## the reaction TaI5* → TaI4* + I* on Al-terminated Al3Ta(110) precovered with 5.7 I per nm², 1.4 nm² cell
RPBE//rev-vdW-DF2 results
remark: the layer rearranges into a higher form than its reference, and a lower one may exist; no saddle was found on the path; it binds differently on the clean surface
energy of the proposed path's top less that on the clean surface, both relative to the gas: 1.96 eV